formula & symmetry & system & method & remark & result \\
\hline
monoclinic Fe5Co2 & #12 & - & TASK & - & near-Fermi-level density of states (DOS, window half-width ≈ 0.2 eV) 0.363 states/eV per atom; DOS spin polarization near EF -35.50 %; maximum site-projected spin moment 2.806 μ_B \\
In5GaSb5As & P3m1 & - & vdW-DF2 & - & heat of formation -0.1 eV atom⁻¹ \\
NaZnBiSb & I4/mmm & - & DFT-PBEsol & - & bulk elastic modulus 22 GPa \\
tetragonal K3NbO4 & #121 & - & DFT (r2SCAN) & - & modulus of rigidity (Hill average) 10.19 GPa; E_VRH 27.93 GPa; single-crystal elastic constant C11 47.31 GPa; single-crystal elastic constant C12 29.19 GPa; single-crystal elastic constant C13 31.68 GPa \\
TiNi2Pt & P4/mmm & +1.5% biaxial strain in the (001) plane & DFT (r2SCAN) & - & Fermi-surface average of vF 2.136 10⁵ m/s; elastic strain energy 5.623 meV per atom; mean in-plane normal stress in the tension-positive convention 4.753 GPa \\
orthorhombic Ge3SnS3Te & #38 & - & SCAN & doubtful: it includes the strain energy of another functional's geometry & heat of formation -0.2 eV atom⁻¹ \\
VTe & Cmcm & -1% biaxial strain in the (001) plane & HSE12s & - & calculated VBM–CBM gap 0.7 eV \\
tetragonal Pd6SbTe2 & #107 & (001) in-plane biaxial strain of +1% & hybrid DFT (HSE06) & - & mean atomic volume 19 Å³ per atom \\
orthorhombic PdIn & #62 & - & DFT (LDA) & - & near-Fermi-level density of states (DOS, window half-width ≈ 0.4 eV) 0.377 states/eV per atom \\
orthorhombic YNiCu & #51 & +2% (100) biaxial strain, out-of-plane dimension fixed & DFT-PBEsol & - & near-Fermi-level density of states (DOS, window half-width ≈ 0.2 eV) 0.650 states/eV per atom; elastic strain energy 7.620 meV per atom; mean in-plane normal stress in the tension-positive convention 3.692 GPa \\
monoclinic Zr2Hf2S7Se & #8 & at a pressure of 4 GPa & hybrid DFT (HSE06) & - & calculated VBM–CBM gap 0.9 eV \\
Ag2MnSiSe4 & I-4 & on the lattice of Na2MnSiSe4 & mBEEF & - & total magnetic moment per atom 0.0 Bohr magnetons per atom \\